Relaxed structures from a DFT study of ZrCp2 adsorbed on Al-terminated D023-ZrAl3(110)

They can include metastable forms and reference structures, such as a clean host or a free molecule. Learned potentials proposed many of the starting structures, and made any amorphous part.

A slab (Al110C10H10Zr31), relaxed in rev-vdW-DF2 with the first 80 atoms held:
161
Lattice="16.5987 0 0 -7.5872 14.7631 0 0 0 27.5" pbc="T T F"
Al 8.299 0 6
Al 15.389 0.738 6
Al 5.881 1.476 6
Al 12.971 2.215 6
Al 3.462 2.953 6
Al 10.552 3.691 6
Al 1.044 4.429 6
Al 8.134 5.167 6
Al -1.375 5.905 6
Al 5.715 6.643 6
Al -3.794 7.382 6
Al 3.296 8.12 6
Al 10.386 8.858 6
Al 0.878 9.596 6
Al 7.968 10.334 6
Al -1.541 11.072 6
Al 5.549 11.81 6
Al -3.959 12.549 6
Al 3.131 13.287 6
Al -6.378 14.025 6
Al 3.546 0.37 7.417
Zr 10.692 1.2 7.417
Zr 1.07 1.753 7.417
Al 8.216 2.583 7.417
Al -1.292 3.323 7.417
Zr 5.854 4.153 7.417
Zr 12.831 4.705 7.417
Al 3.379 5.535 7.417
Al 10.47 6.275 7.417
Zr 1.017 7.105 7.417
Zr 7.994 7.658 7.417
Al -1.458 8.488 7.417
Al 5.633 9.228 7.417
Zr -3.82 10.058 7.417
Zr 3.157 10.611 7.417
Al 10.303 11.441 7.417
Al 0.796 12.181 7.417
Zr 7.942 13.011 7.417
Zr -1.68 13.563 7.417
Al 5.466 14.393 7.417
Al 8.299 0 8.834
Al 15.389 0.738 8.834
Al 5.881 1.476 8.834
Al 12.971 2.215 8.834
Al 3.462 2.953 8.834
Al 10.552 3.691 8.834
Al 1.044 4.429 8.834
Al 8.134 5.167 8.834
Al -1.375 5.905 8.834
Al 5.715 6.643 8.834
Al -3.794 7.382 8.834
Al 3.296 8.12 8.834
Al 10.386 8.858 8.834
Al 0.878 9.596 8.834
Al 7.968 10.334 8.834
Al -1.541 11.072 8.834
Al 5.549 11.81 8.834
Al -3.959 12.549 8.834
Al 3.131 13.287 8.834
Al -6.378 14.025 8.834
Zr 3.488 0.276 10.25
Al 10.634 1.106 10.25
Al 1.127 1.846 10.25
Zr 8.273 2.676 10.25
Zr -1.349 3.229 10.25
Al 5.797 4.059 10.25
Al 12.889 4.799 10.25
Zr 3.436 5.629 10.25
Zr 10.413 6.182 10.25
Al 0.96 7.012 10.25
Al 8.051 7.752 10.25
Zr -1.401 8.582 10.25
Zr 5.576 9.134 10.25
Al -3.877 9.964 10.25
Al 3.214 10.704 10.25
Zr 10.36 11.534 10.25
Zr 0.738 12.087 10.25
Al 7.885 12.917 10.25
Al -1.623 13.657 10.25
Zr 5.523 14.487 10.25
Al 8.299 0.001 11.569
Al 5.88 1.475 11.582
Al 3.459 2.954 11.585
Al 1.044 4.433 11.585
Al -1.378 5.905 11.582
Al -3.791 7.381 11.582
Al 10.387 8.855 11.574
Al 5.549 11.813 11.597
Al 3.138 13.282 11.609
Al 15.369 0.749 11.722
Al 12.984 2.204 11.717
Al 10.535 3.7 11.717
Al 8.149 5.164 11.71
Al 5.71 6.649 11.691
Al 3.317 8.108 11.737
Al 0.875 9.612 11.719
Al 7.985 10.336 11.659
Al -1.523 11.061 11.724
Al -3.975 12.558 11.717
Al -6.366 14.016 11.719
Zr 10.675 1.19 13.034
Zr 1.075 1.768 13.05
Zr -3.83 10.047 13.047
Zr 7.938 13.008 13.047
Zr 5.849 4.169 13.059
Zr 12.836 4.713 13.052
Zr 1.02 7.112 13.066
Zr 8 7.673 13.057
Al 5.633 9.232 13.099
Zr 3.189 10.624 13.076
Zr -1.678 13.574 13.051
Al 5.49 14.452 13.347
Al 3.498 0.299 13.407
Al 8.257 2.657 13.381
Al -1.344 3.243 13.415
Al 3.418 5.631 13.373
Al 10.418 6.191 13.414
Al -1.419 8.563 13.384
Al 10.324 11.495 13.418
Al 0.764 12.103 13.423
Al 8.29 0.011 14.203
Al 5.877 1.49 14.23
Al 3.46 2.96 14.237
Al 1.044 4.433 14.237
Al -1.373 5.91 14.229
Al 12.803 7.38 14.233
Al 10.396 8.859 14.219
Al 5.557 11.861 14.33
Al 7.93 10.316 14.4
Al 3.129 13.285 14.364
Al 15.364 0.737 14.55
Al 10.541 3.679 14.546
Al 8.142 5.133 14.528
Al 5.692 6.678 14.519
Al 0.844 9.593 14.549
Al -3.977 12.555 14.548
Al 12.968 2.182 14.556
Al -1.538 11.068 14.551
Al -6.372 14.012 14.55
Al 3.291 8.139 14.676
Zr 5.636 9.231 15.962
H 5.606 13.935 16.521
C 4.864 13.144 16.622
C 3.45 13.323 16.637
H 8.292 7.538 16.714
H 2.959 14.293 16.719
C 5.136 11.782 16.925
H 6.017 6.101 16.984
H 1.788 11.862 17.033
C 2.856 12.058 16.952
C 3.875 11.128 17.148
C 7.39 7.86 17.228
C 6.166 7.136 17.297
H 6.127 11.455 17.252
H 3.7 10.096 17.465
C 7.223 9.075 17.932
C 5.234 7.91 18.051
H 7.985 9.84 18.067
H 4.227 7.605 18.323
C 5.898 9.101 18.45
H 5.469 9.898 19.053

A slab (Al110C10H10Zr31), relaxed in rev-vdW-DF2 with the first 80 atoms held:
161
Lattice="16.5987 0 0 -7.5872 14.7631 0 0 0 27.5" pbc="T T F"
Al 8.299 0 6
Al 15.389 0.738 6
Al 5.881 1.476 6
Al 12.971 2.215 6
Al 3.462 2.953 6
Al 10.552 3.691 6
Al 1.044 4.429 6
Al 8.134 5.167 6
Al -1.375 5.905 6
Al 5.715 6.643 6
Al -3.794 7.382 6
Al 3.296 8.12 6
Al 10.386 8.858 6
Al 0.878 9.596 6
Al 7.968 10.334 6
Al -1.541 11.072 6
Al 5.549 11.81 6
Al -3.959 12.549 6
Al 3.131 13.287 6
Al -6.378 14.025 6
Al 3.546 0.37 7.417
Zr 10.692 1.2 7.417
Zr 1.07 1.753 7.417
Al 8.216 2.583 7.417
Al -1.292 3.323 7.417
Zr 5.854 4.153 7.417
Zr 12.831 4.705 7.417
Al 3.379 5.535 7.417
Al 10.47 6.275 7.417
Zr 1.017 7.105 7.417
Zr 7.994 7.658 7.417
Al -1.458 8.488 7.417
Al 5.633 9.228 7.417
Zr -3.82 10.058 7.417
Zr 3.157 10.611 7.417
Al 10.303 11.441 7.417
Al 0.796 12.181 7.417
Zr 7.942 13.011 7.417
Zr -1.68 13.563 7.417
Al 5.466 14.393 7.417
Al 8.299 0 8.834
Al 15.389 0.738 8.834
Al 5.881 1.476 8.834
Al 12.971 2.215 8.834
Al 3.462 2.953 8.834
Al 10.552 3.691 8.834
Al 1.044 4.429 8.834
Al 8.134 5.167 8.834
Al -1.375 5.905 8.834
Al 5.715 6.643 8.834
Al -3.794 7.382 8.834
Al 3.296 8.12 8.834
Al 10.386 8.858 8.834
Al 0.878 9.596 8.834
Al 7.968 10.334 8.834
Al -1.541 11.072 8.834
Al 5.549 11.81 8.834
Al -3.959 12.549 8.834
Al 3.131 13.287 8.834
Al -6.378 14.025 8.834
Zr 3.488 0.276 10.25
Al 10.634 1.106 10.25
Al 1.127 1.846 10.25
Zr 8.273 2.676 10.25
Zr -1.349 3.229 10.25
Al 5.797 4.059 10.25
Al 12.889 4.799 10.25
Zr 3.436 5.629 10.25
Zr 10.413 6.182 10.25
Al 0.96 7.012 10.25
Al 8.051 7.752 10.25
Zr -1.401 8.582 10.25
Zr 5.576 9.134 10.25
Al -3.877 9.964 10.25
Al 3.214 10.704 10.25
Zr 10.36 11.534 10.25
Zr 0.738 12.087 10.25
Al 7.885 12.917 10.25
Al -1.623 13.657 10.25
Zr 5.523 14.487 10.25
Al 5.88 1.478 11.584
Al 3.463 2.958 11.579
Al 1.045 4.431 11.564
Al -1.375 5.908 11.572
Al 10.387 8.859 11.576
Al 7.963 10.332 11.583
Al 5.549 11.81 11.582
Al 3.135 13.281 11.586
Al 0.714 14.757 11.585
Al 15.37 0.748 11.717
Al 12.984 2.202 11.722
Al 10.537 3.698 11.72
Al 8.149 5.158 11.718
Al 5.701 6.654 11.723
Al 12.791 7.383 11.663
Al 3.307 8.105 11.722
Al 0.864 9.609 11.734
Al -1.536 11.071 11.684
Al -3.976 12.55 11.703
Al -6.373 14.019 11.708
Zr 1.074 1.769 13.042
Zr 12.83 4.702 13.044
Zr 8.009 7.669 13.049
Zr 7.924 12.995 13.047
Zr -1.681 13.55 13.036
Zr 10.68 1.182 13.053
Zr 5.848 4.14 13.052
Zr 1.002 7.097 13.072
Al -1.435 8.53 13.099
Zr -3.8 10.063 13.077
Zr 3.155 10.601 13.07
Al 3.486 0.259 13.435
Al 8.257 2.652 13.407
Al -1.347 3.242 13.422
Al 3.432 5.625 13.423
Al 10.447 6.217 13.419
Al 5.597 9.154 13.383
Al 10.364 11.534 13.429
Al 0.741 12.079 13.385
Al 5.503 14.459 13.4
Al 5.872 1.454 14.227
Al 3.465 2.946 14.224
Al 1.048 4.42 14.194
Al -1.404 5.918 14.215
Al 10.386 8.869 14.22
Al 7.971 10.336 14.235
Al 5.539 11.803 14.233
Al 3.116 13.276 14.24
Al 0.698 14.753 14.233
Al -3.772 7.394 14.397
Al -6.405 14.037 14.51
Al 15.371 0.738 14.551
Al 12.974 2.2 14.553
Al 10.538 3.701 14.552
Al 8.149 5.159 14.55
Al 5.718 6.651 14.554
Al 3.337 8.134 14.558
Al -1.518 11.083 14.591
Al -3.967 12.535 14.637
Al 0.857 9.56 14.684
Zr -1.497 8.457 15.946
H -1.263 5.187 16.589
H 1.057 6.584 16.655
C -2.198 12.249 16.946
C -3.594 12.531 16.886
H -1.398 12.985 16.914
C -1.114 6.174 17.031
H -4.023 13.529 16.996
C 0.126 6.867 17.137
H -5.375 11.179 17.122
C -4.293 11.297 17.102
C -2.044 10.859 17.193
C -3.356 10.284 17.311
H -1.099 10.438 17.547
H -3.61 9.252 17.558
C -2.084 6.869 17.813
H -3.114 6.558 17.972
C -0.07 7.989 17.977
H 0.695 8.706 18.268
C -1.43 7.982 18.404
H -1.889 8.706 19.073

A slab (Al110C10H10Zr31), relaxed in rev-vdW-DF2 with the first 80 atoms held:
161
Lattice="16.5987 0 0 -7.5872 14.7631 0 0 0 27.5" pbc="T T F"
Al 8.299 0 6
Al 15.389 0.738 6
Al 5.881 1.476 6
Al 12.971 2.215 6
Al 3.462 2.953 6
Al 10.552 3.691 6
Al 1.044 4.429 6
Al 8.134 5.167 6
Al -1.375 5.905 6
Al 5.715 6.643 6
Al -3.794 7.382 6
Al 3.296 8.12 6
Al 10.386 8.858 6
Al 0.878 9.596 6
Al 7.968 10.334 6
Al -1.541 11.072 6
Al 5.549 11.81 6
Al -3.959 12.549 6
Al 3.131 13.287 6
Al -6.378 14.025 6
Al 3.546 0.37 7.417
Zr 10.692 1.2 7.417
Zr 1.07 1.753 7.417
Al 8.216 2.583 7.417
Al -1.292 3.323 7.417
Zr 5.854 4.153 7.417
Zr 12.831 4.705 7.417
Al 3.379 5.535 7.417
Al 10.47 6.275 7.417
Zr 1.017 7.105 7.417
Zr 7.994 7.658 7.417
Al -1.458 8.488 7.417
Al 5.633 9.228 7.417
Zr -3.82 10.058 7.417
Zr 3.157 10.611 7.417
Al 10.303 11.441 7.417
Al 0.796 12.181 7.417
Zr 7.942 13.011 7.417
Zr -1.68 13.563 7.417
Al 5.466 14.393 7.417
Al 8.299 0 8.834
Al 15.389 0.738 8.834
Al 5.881 1.476 8.834
Al 12.971 2.215 8.834
Al 3.462 2.953 8.834
Al 10.552 3.691 8.834
Al 1.044 4.429 8.834
Al 8.134 5.167 8.834
Al -1.375 5.905 8.834
Al 5.715 6.643 8.834
Al -3.794 7.382 8.834
Al 3.296 8.12 8.834
Al 10.386 8.858 8.834
Al 0.878 9.596 8.834
Al 7.968 10.334 8.834
Al -1.541 11.072 8.834
Al 5.549 11.81 8.834
Al -3.959 12.549 8.834
Al 3.131 13.287 8.834
Al -6.378 14.025 8.834
Zr 3.488 0.276 10.25
Al 10.634 1.106 10.25
Al 1.127 1.846 10.25
Zr 8.273 2.676 10.25
Zr -1.349 3.229 10.25
Al 5.797 4.059 10.25
Al 12.889 4.799 10.25
Zr 3.436 5.629 10.25
Zr 10.413 6.182 10.25
Al 0.96 7.012 10.25
Al 8.051 7.752 10.25
Zr -1.401 8.582 10.25
Zr 5.576 9.134 10.25
Al -3.877 9.964 10.25
Al 3.214 10.704 10.25
Zr 10.36 11.534 10.25
Zr 0.738 12.087 10.25
Al 7.885 12.917 10.25
Al -1.623 13.657 10.25
Zr 5.523 14.487 10.25
Al 8.298 -0.001 11.558
Al 5.875 1.478 11.565
Al 3.461 2.955 11.577
Al 1.043 4.432 11.586
Al -1.371 5.909 11.582
Al -3.791 7.386 11.58
Al 10.389 8.856 11.581
Al 7.971 10.33 11.584
Al 5.55 11.803 11.573
Al 15.384 0.743 11.684
Al 12.98 2.22 11.68
Al 8.141 5.168 11.713
Al 5.696 6.654 11.725
Al 3.311 8.111 11.721
Al 0.867 9.605 11.726
Al -1.518 11.063 11.724
Al -3.972 12.557 11.719
Al 3.127 13.284 11.661
Al -6.358 14.011 11.72
Al 10.52 3.722 11.752
Zr 10.667 1.188 13.006
Zr 1.076 1.757 13.042
Zr 12.835 4.724 13.042
Zr 7.938 12.998 13.046
Zr -1.661 13.581 13.047
Zr 5.846 4.142 13.054
Zr 1.012 7.093 13.057
Zr 8.002 7.669 13.053
Zr -3.821 10.045 13.051
Zr 3.172 10.62 13.058
Al 8.255 2.674 13.348
Al -1.345 3.23 13.336
Al 3.496 0.283 13.392
Al 3.425 5.607 13.41
Al 10.416 6.182 13.42
Al -1.41 8.566 13.408
Al 5.59 9.146 13.406
Al 10.358 11.516 13.396
Al 0.77 12.117 13.399
Al 5.522 14.5 13.438
Al 8.301 0.009 14.198
Al 5.856 1.475 14.198
Al 3.452 2.944 14.225
Al 1.04 4.422 14.238
Al -1.377 5.897 14.232
Al 12.799 7.375 14.229
Al 10.389 8.858 14.229
Al 7.976 10.339 14.229
Al 5.569 11.808 14.22
Al 3.161 13.22 14.432
Al 12.931 2.296 14.548
Al -3.952 12.551 14.547
Al -6.356 14.005 14.535
Al 15.43 0.731 14.577
Al 8.141 5.165 14.555
Al 5.706 6.648 14.56
Al 3.312 8.11 14.554
Al 0.867 9.613 14.561
Al -1.519 11.075 14.562
Al 10.541 3.671 14.669
Zr 10.595 0.909 16.005
H 0.003 14.281 16.523
H 7.701 2.227 16.597
H 14.399 3.292 16.745
C 15.097 1.153 16.791
C 14.155 2.231 16.783
H -0.427 1.291 16.923
C 8.367 0.118 17.001
C 8.378 1.54 17.105
C 12.871 1.683 17.062
H 7.216 13.716 17.122
C 6.786 14.713 17.063
C 13.025 0.266 17.239
H 12.036 2.322 17.387
H 4.668 14.298 17.502
C 1.831 14.361 17.81
C 9.426 1.908 17.979
H 2.043 13.309 17.979
H 9.674 2.924 18.276
C 10.07 0.71 18.415
H 10.901 0.659 19.115

A slab (Al110C10H10Zr31), relaxed in rev-vdW-DF2 with the first 80 atoms held:
161
Lattice="16.5987 0 0 -7.5872 14.7631 0 0 0 27.5" pbc="T T F"
Al 8.299 0 6
Al 15.389 0.738 6
Al 5.881 1.476 6
Al 12.971 2.215 6
Al 3.462 2.953 6
Al 10.552 3.691 6
Al 1.044 4.429 6
Al 8.134 5.167 6
Al -1.375 5.905 6
Al 5.715 6.643 6
Al -3.794 7.382 6
Al 3.296 8.12 6
Al 10.386 8.858 6
Al 0.878 9.596 6
Al 7.968 10.334 6
Al -1.541 11.072 6
Al 5.549 11.81 6
Al -3.959 12.549 6
Al 3.131 13.287 6
Al -6.378 14.025 6
Al 3.546 0.37 7.417
Zr 10.692 1.2 7.417
Zr 1.07 1.753 7.417
Al 8.216 2.583 7.417
Al -1.292 3.323 7.417
Zr 5.854 4.153 7.417
Zr 12.831 4.705 7.417
Al 3.379 5.535 7.417
Al 10.47 6.275 7.417
Zr 1.017 7.105 7.417
Zr 7.994 7.658 7.417
Al -1.458 8.488 7.417
Al 5.633 9.228 7.417
Zr -3.82 10.058 7.417
Zr 3.157 10.611 7.417
Al 10.303 11.441 7.417
Al 0.796 12.181 7.417
Zr 7.942 13.011 7.417
Zr -1.68 13.563 7.417
Al 5.466 14.393 7.417
Al 8.299 0 8.834
Al 15.389 0.738 8.834
Al 5.881 1.476 8.834
Al 12.971 2.215 8.834
Al 3.462 2.953 8.834
Al 10.552 3.691 8.834
Al 1.044 4.429 8.834
Al 8.134 5.167 8.834
Al -1.375 5.905 8.834
Al 5.715 6.643 8.834
Al -3.794 7.382 8.834
Al 3.296 8.12 8.834
Al 10.386 8.858 8.834
Al 0.878 9.596 8.834
Al 7.968 10.334 8.834
Al -1.541 11.072 8.834
Al 5.549 11.81 8.834
Al -3.959 12.549 8.834
Al 3.131 13.287 8.834
Al -6.378 14.025 8.834
Zr 3.488 0.276 10.25
Al 10.634 1.106 10.25
Al 1.127 1.846 10.25
Zr 8.273 2.676 10.25
Zr -1.349 3.229 10.25
Al 5.797 4.059 10.25
Al 12.889 4.799 10.25
Zr 3.436 5.629 10.25
Zr 10.413 6.182 10.25
Al 0.96 7.012 10.25
Al 8.051 7.752 10.25
Zr -1.401 8.582 10.25
Zr 5.576 9.134 10.25
Al -3.877 9.964 10.25
Al 3.214 10.704 10.25
Zr 10.36 11.534 10.25
Zr 0.738 12.087 10.25
Al 7.885 12.917 10.25
Al -1.623 13.657 10.25
Zr 5.523 14.487 10.25
Al 10.389 8.863 11.542
Al 8.291 0 11.579
Al 5.876 1.478 11.579
Al 3.459 2.95 11.583
Al 1.044 4.428 11.585
Al -1.367 5.909 11.578
Al -3.791 7.379 11.572
Al 7.963 10.343 11.566
Al 3.13 13.282 11.575
Al 15.389 0.733 11.681
Al 12.963 2.217 11.669
Al 10.524 3.71 11.714
Al 8.144 5.163 11.718
Al 5.699 6.664 11.725
Al 3.315 8.119 11.727
Al 0.87 9.607 11.724
Al -1.515 11.061 11.722
Al 5.553 11.818 11.688
Al -3.962 12.552 11.71
Al -6.338 13.994 11.775
Zr 10.655 1.19 13.031
Zr 12.839 4.727 13.035
Zr 8.011 7.685 13.038
Zr -3.808 10.04 13.042
Zr 7.935 12.991 13.043
Zr 1.069 1.743 13.068
Zr 5.842 4.148 13.052
Zr 1.02 7.095 13.053
Zr 3.169 10.636 13.072
Zr -1.678 13.573 13.053
Al 10.366 11.504 13.329
Al 5.496 14.473 13.317
Al 8.248 2.669 13.406
Al -1.353 3.204 13.43
Al 3.433 5.62 13.423
Al 10.42 6.187 13.395
Al -1.4 8.563 13.41
Al 5.627 9.225 13.424
Al 0.745 12.108 13.408
Al 3.465 0.253 13.458
Al 8.283 0.008 14.231
Al 5.864 1.475 14.224
Al 3.451 2.938 14.229
Al 1.037 4.414 14.232
Al -1.365 5.897 14.222
Al -3.78 7.377 14.22
Al 10.426 8.828 14.151
Al 7.997 10.408 14.238
Al 3.111 13.303 14.226
Al 12.896 2.244 14.418
Al 15.42 0.638 14.502
Al 10.524 3.705 14.544
Al 8.133 5.18 14.55
Al 5.531 11.898 14.481
Al 5.724 6.681 14.557
Al 3.333 8.13 14.559
Al 0.875 9.605 14.557
Al -1.525 11.065 14.558
Al -3.963 12.527 14.554
Al -6.397 13.941 14.747
H 8.265 9.335 15.993
H 14.877 1.572 16.284
Zr 7.774 12.814 16.442
C 8.237 10.291 16.544
H 5.122 14.735 16.54
H 10.413 10.885 16.585
C 14.882 0.558 16.722
C 9.428 10.917 17.049
C 6.066 14.652 17.075
H 6.159 10.15 17.407
C 7.161 10.566 17.467
C 15.877 0.204 17.709
H 0.281 0.617 17.767
C 6.306 13.918 18.244
C 9.092 11.556 18.253
C 7.713 11.307 18.527
H 5.576 13.29 18.75
C 7.657 14.136 18.65
H 9.778 12.132 18.869
H 7.177 11.626 19.416
H 8.12 13.737 19.547
